DFT results

- reaction Ir(acac)(CO)2* + O* → Ir(CO)2* + CH3C(O)2CHC(CH3)O* on Ir(111) precovered with 7.4 O per nm², 1.61 nm² cell, acac: acetylacetonate: rev-vdW-DF2 (remark: this method missed its lab check on clean surfaces' barriers; the barrier may be far too high, as the path may not begin at the reactant's lowest pose; the barrier may be too low, as DFT didn't follow the whole path; DFT didn't follow the whole path) activation energy relative to the separately adsorbed reactants 2.72 eV
- reaction Rh(C2H4)2(Cp)* + O* → Rh(C2H4)2* + cyclo[CH(O)CHCHCHCH]* on Rh(111) precovered with 10.2 O per nm², slab area 1.57 × 10⁻¹⁴ cm² per cell: optB88-vdW//rev-vdW-DF2 (remark: the same calculation in rev-vdW-DF2 missed its lab check on clean surfaces' barriers; includes a transfer of charge that depends on the cell, and is probably overstated; only an estimate, as no saddle converged) activation energy relative to the separately adsorbed reactants 1.49 eV
- elementary step MoO$_2$F$_2$* + Si* ⟶ MoO$_2$F* + SiF* on Si-precovered Mo(110) at 10.7 Si per nm², slab area 1.12 × 10⁻¹⁴ cm² per cell: optB88-vdW//rev-vdW-DF2 (remark: the same calculation in rev-vdW-DF2 missed its lab check on clean surfaces' barriers; the surface itself rearranges; an adsorbed state may be short-lived) activation energy relative to the separately adsorbed reactants 0.49 eV
- Si$_3$H$_8$* + Br* → SiH$_3$SiH$_2$SiH$_2$* + HBr* reaction on the tetragonal polymorph of MoSi$_2$, (110) surface, Mo/Si-terminated: optB88-vdW//rev-vdW-DF2 (remark: the same calculation in rev-vdW-DF2 missed its lab check; an adsorbate has partly split; the top lies below the separated reactants or products) activation energy relative to the separately adsorbed reactants 1.18 eV
- reaction Ti(N(CH3)2)2Cl2* + SiCl3* → Ti(N(CH3)2)2Cl* + SiCl4* on Si/Ti-terminated C54-TiSi2(131) (axes a < b < c): optB88-vdW//rev-vdW-DF2 (remark: the same calculation in rev-vdW-DF2 missed its lab check; close to its periodic image, so may depend on the cell's size; only an estimate, as no saddle converged; further bonds break past the saddle; the top lies below the separated reactants or products) activation energy relative to the separately adsorbed reactants 1.28 eV